First-principles data

[r²SCAN+rVV10] otherwise H-passivated (110) surface of Si, band of the Ge-H stretch of GeH bonded to Ge and two Si (one mode per cell) at the reacting site after the step Si2H6(g) → Si2H5* + H* (at two bonded surface atoms (bare Ge and bare Ge)), computational cell 1.3 nm² in area (remark: the product may have lower forms): average interatomic distance in the bonds that stretch = 1.542 Å, longitudinal interatomic force constant (Cartesian IFC) of the bond = 14.7 eV/Å²
[r²SCAN+rVV10] low-cristobalite SiO2(101) (single-silanol coverage: 4.9 nm⁻²), band of the Si-O stretch of O bonded to Hf and Si (mixed with the Hf-O stretch of O bonded to Hf and Si; one mode per cell) at the reacting site before the step Hf-O-H* + SiH3(NiPr2) → Hf-O-SiH3* + HNiPr2 (earlier: HfCl4 binds at O-H and loses Cl as HCl, then H2O replaces the grafted group's Cl with OH, releasing HCl (three times)), computational cell 1.6 nm² in area: average interatomic distance in the bonds that stretch = 1.608 Å, longitudinal interatomic force constant (Cartesian IFC) of the bond = 26.6 eV/Å², relative contribution of the named vibration to the band = 51 %